Computed values

r2SCAN with HSE06 band edges run on rutile TiO₂ [P4₂/mnm, #136], zinc dopant on a titanium site, chemical potentials referenced to the elemental phases (remark: not checked against measurements) finished: defect formation enthalpy with the Fermi energy at midgap = 6.35 eV, q minimizing the formation energy E_f(q) at EF = Eg/2 above the VBM = -2 e
HSE06 run on orthorhombic Si₂CN₄ [Aea2, #41], phosphorus dopant on a silicon site, chemical potentials referenced to the elemental phases (remark: not checked against measurements) finished: defect formation enthalpy with the Fermi energy at midgap = 2.80 eV, q minimizing the formation energy E_f(q) at EF = Eg/2 above the VBM = 1 e, formation energy (charge +1, Fermi level at VBM) = -0.11 eV, formation energy (charge -1, Fermi level at VBM) = 7.47 eV
HSE06 run on Cu2O [Pn-3m], interstitial Ru, with the pure elements as reservoirs (remark: a lower state may be missing; the guest may have taken a host atom's site; a hybrid suits this metal reservoir poorly; not checked against measurements) finished: defect formation enthalpy with the Fermi energy at midgap = 4.06 eV, q minimizing the formation energy E_f(q) at EF = Eg/2 above the VBM = 0.00 e, formation energy (charge +1, Fermi level at VBM) = 3.06 eV, formation energy (charge 0, Fermi level at VBM) = 4.06 eV
rev-vdW-DF2 with HSE06 band edges run on zinc-blende BP, sulfur dopant on a phosphorus site, chemical potentials referenced to the elemental phases (remark: not checked against measurements) finished: defect formation enthalpy with the Fermi energy at midgap = 1.17 eV, q minimizing the formation energy E_f(q) at EF = Eg/2 above the VBM = 1 e
r2SCAN with HSE06 band edges run on GeSi3 [P-4m2], interstitial Ar, an ordered alloy, with the pure elements as reservoirs (remark: a lower state may be missing; not checked against measurements) finished: defect formation enthalpy with the Fermi energy at midgap = 6.14 eV, q minimizing the formation energy E_f(q) at EF = Eg/2 above the VBM = 0.00 e
r2SCAN with HSE06 band edges run on InN, aluminum dopant on an indium site, chemical potentials referenced to the elemental phases (remark: an unsure finite-size correction; not checked against measurements) finished: defect formation enthalpy with the Fermi energy at midgap = -2.61 eV, q minimizing the formation energy E_f(q) at EF = Eg/2 above the VBM = 0.00 e
HSE06 run on monoclinic ordered Sc₀.₁₂₅Al₀.₈₇₅N [Cm, #8], nickel interstitial defect, ordered compound, μi set to the pure elements (remark: a lower state may be missing; a hybrid suits this metal reservoir poorly; not checked against measurements) finished: defect formation enthalpy with the Fermi energy at midgap = 3.40 eV, q minimizing the formation energy E_f(q) at EF = Eg/2 above the VBM = 1 e, formation energy (charge +2, Fermi level at VBM) = -1.30 eV, formation energy (charge +1, Fermi level at VBM) = 0.71 eV, formation energy (charge 0, Fermi level at VBM) = 3.80 eV, formation energy (charge -1, Fermi level at VBM) = 8.84 eV
rev-vdW-DF2 with HSE06 band edges run on ordered inverse spinel Zn₂SnO₄ [P4₁22, #91], calcium dopant on a zinc site, at the 4c position, 4 × O at ⟨d⟩ = 1.99 Å, Δμ = 0 for every species exchanged, relative to its elemental phase (remark: not checked against measurements) finished: defect formation enthalpy with the Fermi energy at midgap = -2.94 eV, q minimizing the formation energy E_f(q) at EF = Eg/2 above the VBM = 0.00 e
r2SCAN with HSE06 band edges run on 4H-SiC [P6₃mc, #186], oxygen interstitial defect, chemical potentials referenced to the elemental phases (remark: a lower state may be missing; not checked against measurements) finished: defect formation enthalpy with the Fermi energy at midgap = 1.21 eV, q minimizing the formation energy E_f(q) at EF = Eg/2 above the VBM = 0.00 e
HSE06 run on GaP, zinc dopant on a gallium site, chemical potentials referenced to the elemental phases (remark: not checked against measurements) finished: defect formation enthalpy with the Fermi energy at midgap = 0.35 eV, q minimizing the formation energy E_f(q) at EF = Eg/2 above the VBM = -1 e, formation energy (charge -1, Fermi level at VBM) = 1.48 eV
rev-vdW-DF2 with HSE06 band edges run on GaAs, calcium dopant on a gallium site, chemical potentials referenced to the elemental phases (remark: a lower state may be missing; not checked against measurements) finished: defect formation enthalpy with the Fermi energy at midgap = 0.47 eV, q minimizing the formation energy E_f(q) at EF = Eg/2 above the VBM = -1 e
HSE06 run on monoclinic ZrO₂ [P2₁/c, #14], strontium dopant on a zirconium site, chemical potentials referenced to the elemental phases (remark: a hybrid suits this metal reservoir poorly; not checked against measurements) finished: defect formation enthalpy with the Fermi energy at midgap = 4.91 eV, q minimizing the formation energy E_f(q) at EF = Eg/2 above the VBM = -2 e, formation energy (charge 0, Fermi level at VBM) = 7.57 eV, formation energy (charge -2, Fermi level at VBM) = 10.18 eV
rev-vdW-DF2 with HSE06 band edges run on AlN, zirconium dopant on an aluminum site, chemical potentials referenced to the elemental phases (remark: not checked against measurements) finished: defect formation enthalpy with the Fermi energy at midgap = 1.11 eV, q minimizing the formation energy E_f(q) at EF = Eg/2 above the VBM = 1 e
HSE06 run on yttrium aluminum garnet (Y₃Al₅O₁₂), carbon interstitial defect, chemical potentials referenced to the elemental phases (remark: a lower state may be missing; not checked against measurements) finished: defect formation enthalpy with the Fermi energy at midgap = 5.98 eV, q minimizing the formation energy E_f(q) at EF = Eg/2 above the VBM = 2 e, formation energy (charge +4, Fermi level at VBM) = -5.99 eV, formation energy (charge +2, Fermi level at VBM) = -0.31 eV, formation energy (charge +1, Fermi level at VBM) = 3.23 eV, formation energy (charge 0, Fermi level at VBM) = 7.26 eV
HSE06 run on rhombohedral ZnInGaO₄ [R3m, #160], phosphorus dopant on an indium site, chemical potentials referenced to the elemental phases (remark: not checked against measurements) finished: defect formation enthalpy with the Fermi energy at midgap = -0.67 eV, q minimizing the formation energy E_f(q) at EF = Eg/2 above the VBM = 2 e, formation energy (charge +2, Fermi level at VBM) = -3.71 eV
HSE06 run on orthorhombic ordered Hf₀.₅Zr₀.₅O₂ [Cmmm, #65], erbium dopant on a zirconium site, chemical potentials referenced to the elemental phases (remark: a lower state may be missing; a hybrid suits this metal reservoir poorly; the guest's 4f shell is frozen; not checked against measurements) finished: defect formation enthalpy with the Fermi energy at midgap = 0.94 eV, q minimizing the formation energy E_f(q) at EF = Eg/2 above the VBM = -1 e, formation energy (charge +1, Fermi level at VBM) = 2.95 eV, formation energy (charge -1, Fermi level at VBM) = 3.60 eV